Computed values

With r2SCAN meta-GGA, we obtain for SrLa2ZrO6 (R3) a direction-averaged hole mass mh (harmonic mean) of 2.120 m₀, a polycrystalline shear modulus in the Voigt-Reuss-Hill approximation of 48.44 GPa, a VRH Young's modulus of 126.9 GPa, a stiffness matrix element C11 of 224.4 GPa, a stiffness matrix element C12 of 120.5 GPa and a stiffness matrix element C13 of 67.68 GPa.
Calculations on Si3GeS4Se4 (P1) with rev-vdW-DF2 (remark: doubtful) yield a direction-averaged hole mass mh (harmonic mean) of 2.228 m₀.
Calculations on an isolated sheet of In7GaSe8 (Cm) (2 layers) with rVV10 yield a direction-averaged hole mass mh (harmonic mean) of 1.842 m₀.
With DFT-LDA, we obtain for Ag2HfCl6 (P-31m) (remark: doubtful) a direction-averaged hole mass mh (harmonic mean) of 1.740 m₀.
Calculations on MgZn3Se3Te (R3m) with rMS-RPBEl yield a direction-averaged hole mass mh (harmonic mean) of 0.289 m₀.
With rVV10, we obtain for an isolated sheet of Cu2TeBr6 (R-3) (2 layers) a direction-averaged hole mass mh (harmonic mean) of 0.898 m₀.
Calculations on Mg3ZnHgSTe4 (Cm) with HSE06 hybrid DFT yield a direction-averaged hole mass mh (harmonic mean) of 0.333 m₀.
With TASK, we obtain for Cs2CdAsH (P21/m) (remark: doubtful) a direction-averaged hole mass mh (harmonic mean) of 2.973 m₀.
Calculations on an isolated sheet of WSSe (Pnnm) (3 layers) with rev-vdW-DF2 yield a direction-averaged hole mass mh (harmonic mean) of 0.923 m₀.
With DFT-LDA, we obtain for Be2Zn2TeS3 (Cm) a direction-averaged hole mass mh (harmonic mean) of 0.335 m₀.
With r²SCAN+D3(BJ), we obtain for Ca2NF (Fd-3m) (remark: doubtful) a direction-averaged hole mass mh (harmonic mean) of 3.010 m₀.
Calculations on Sr4NiS6 (R-3c) with r2SCAN meta-GGA yield a direction-averaged hole mass mh (harmonic mean) of 0.756 m₀.
With r2SCAN meta-GGA, we obtain for Sr4Ca4Si3Ge (I4mm) a direction-averaged hole mass mh (harmonic mean) of 0.417 m₀, an energy of mixing ΔE_mix (reference states: SrCaGe and SrCaSi, both in space group P4/nmm) of 0.017 meV/atom, a VRH Poisson's ratio of 0.252, a longitudinal sound speed in the polycrystalline material of 4.581 km/s, a transverse sound velocity vt of the polycrystalline aggregate of 2.639 km/s and a θD^el of 276.4 K.
With rVV10, we obtain for an isolated sheet of SnS2 (R-3m) (1 layer) a direction-averaged hole mass mh (harmonic mean) of 0.486 m₀.
With r²SCAN+D3(BJ), we obtain for SbAs3Se6 (Pmc21) a direction-averaged hole mass mh (harmonic mean) of 0.616 m₀ and an energy of mixing ΔE_mix (reference states: Sb2Se3 and As2Se3, both in space group Pnma) of 9.469 meV/atom.
Calculations on Cs5AuBr4 (I4/mmm) with SCAN+rVV10 yield a direction-averaged hole mass mh (harmonic mean) of 1.089 m₀.
Calculations on K2CdCl4 (C2/m) with optB88-vdW (remark: doubtful) yield a direction-averaged hole mass mh (harmonic mean) of 1.648 m₀.
With r2SCAN meta-GGA, we obtain for Cs4AcY3Te8 (C2/m) a direction-averaged hole mass mh (harmonic mean) of 0.612 m₀ and an energy of mixing ΔE_mix (reference states: CsAcTe2 and CsYTe2, both in space group P63/mmc) of 13.09 meV/atom.
Calculations on RbTlIn2I4 (P2/m) with optB88-vdW (remark: doubtful) yield a direction-averaged hole mass mh (harmonic mean) of 0.358 m₀.
Calculations on SnAt2 (P63mc) with TASK yield a direction-averaged hole mass mh (harmonic mean) of 0.516 m₀.
Calculations on CaSn2S5 (Pmmn) with r²SCAN+rVV10 yield a direction-averaged hole mass mh (harmonic mean) of 0.815 m₀.
With r²SCAN+D4, we obtain for Ba4SbBiO (I4mm) a direction-averaged hole mass mh (harmonic mean) of 0.276 m₀.
With DFT (PBEsol), we obtain for SrV2O6 (C2/m) a direction-averaged hole mass mh (harmonic mean) of 1.500 m₀, a polycrystalline shear modulus in the Voigt-Reuss-Hill approximation of 44.15 GPa, a VRH Young's modulus of 109.2 GPa, a VRH Poisson's ratio of 0.237 and a longitudinal sound speed in the polycrystalline material of 5.590 km/s.
Calculations on Zr3Pd4P2As2 (I-42m) with HSE06 hybrid DFT yield a direction-averaged hole mass mh (harmonic mean) of 0.276 m₀.
With r2SCAN meta-GGA, we obtain for Ti3Pt2NiSi3 (P3m1) a direction-averaged hole mass mh (harmonic mean) of 2.003 m₀.
Calculations on MgSn5Te6 (C2/m) with r2SCAN meta-GGA yield a direction-averaged hole mass mh (harmonic mean) of 0.101 m₀.
With DFT (PBEsol), we obtain for YScTaNbO8 (P2) a direction-averaged hole mass mh (harmonic mean) of 1.925 m₀ and an energy of mixing ΔE_mix (reference states: YScTa2O8 and YScNb2O8, both in space group P2) of -0.408 meV/atom.
With HSE06 hybrid DFT, we obtain for Ba2UMnS4O2 (I4/mmm) (remark: doubtful) a direction-averaged hole mass mh (harmonic mean) of 0.872 m₀.
Calculations on a sheet of CaPS3 (R-3) (2 layers) with r²SCAN+D4 yield a direction-averaged hole mass mh (harmonic mean) of 2.454 m₀.
Calculations on CaB2F8 (C2/m) with r2SCAN meta-GGA (remark: doubtful) yield a direction-averaged hole mass mh (harmonic mean) of 7.090 m₀.
Calculations on MgCd4BeS3Te3 (Cm) with r2SCAN meta-GGA yield a direction-averaged hole mass mh (harmonic mean) of 0.613 m₀, a median of the optical transition energies of 5.392 eV and an energy of mixing ΔE_mix (reference states: Cd5BeS3Te3 and Mg5BeS3Te3, both in space group Cm) of 1.376 meV/atom.
With r2SCAN meta-GGA, we obtain for orthorhombic LaYO3 (remark: doubtful) a direction-averaged hole mass mh (harmonic mean) of 1.763 m₀.